First-principles data

rVV10 run on ordered In₀.₅Ga₀.₂₅Al₀.₂₅Sb [I4̄] (remark: doubtful: the gap is so narrow that the bands may be crossed or inverted) finished: calculated Eg = 0.11 eV